DFT results

Task: estimate the MACE-MPA-0 (machine-learned potential) result for manganese aluminum boride MAB phase (space group Cmmm) (+3% biaxial strain in the (001) plane, other dimensions held) (remark: without LO-TO splitting).
Answer: highest optical phonon frequency at Γ 734 1/cm

Task: estimate the HSE06+D3(BJ) result for Hf2Se4Te2Ti (space group P3m1) (remark: doubtful: it includes the strain energy of another functional's geometry).
Answer: formation energy from the elements -1.25 eV per atom

Task: estimate the PBEsol result for AgAlBaGe2 (space group I-4m2).
Answer: mean atomic volume 21.9 A^3/atom

Q: What does MACE-MPA-0 (machine-learned potential) give for Au3PdSc2 (space group P4mm)?
A: The Hill-averaged shear modulus G_H is 53.85 GPa, the VRH Young's modulus is 140.4 GPa, the elastic stiffness constant C11 is 152.4 GPa, the elastic stiffness constant C12 is 100.0 GPa, the elastic stiffness constant C13 is 87.14 GPa and the elastic stiffness constant C33 is 228.8 GPa.

Q: What does r2SCAN give for NNbS (space group Immm)?
A: The calculated density is 5.314 g/cm3, the mean nearest-neighbour distance is 2.066 angstrom, the lattice parameter a is 3.294 angstrom, the cell parameter along the b axis is 4.836 angstrom, the c-axis length is 10.90 angstrom and the average distance from the N site to its 6 nearest neighbors is 2.253 angstrom.

Task: estimate the PBEsol result for AlCuSe3Zn (space group Cm).
Answer: m_e* 0.10 m_0

Q: What does HSE06+D3 give for FH6NSi (space group R3m)?
A: The computed E_g^dir is 6.641 eV.

Task: estimate the PBEsol result for GaMg2N4P (space group Pmn2_1).
Answer: ⟨ε_∞⟩ 4.726 and direction-averaged n(0) 2.174

Task: estimate the HSE06 result for RaCd2Sb2 (space group P-3m1) (on the lattice of RaCd2As2).
Answer: computed band gap 0.97 eV

Task: estimate the r2SCAN result for Cu2Ni3W (space group P4/mmm) (on the lattice of WNi3Zn2).
Answer: intrinsic resistivity at 300 K 15.3 μΩ·cm

Task: estimate the HSE06 result for PbMgSnS3 (space group P3m1) (remark: doubtful: it includes the strain energy of another functional's geometry).
Answer: formation energy from the elements -0.75 eV per atom

Q: What does r2SCAN give for Al2NP (space group R3m) (-3% biaxial strain in the (0001) plane) (remark: without LO-TO splitting)?
A: The highest optical phonon frequency at Γ is 667 1/cm.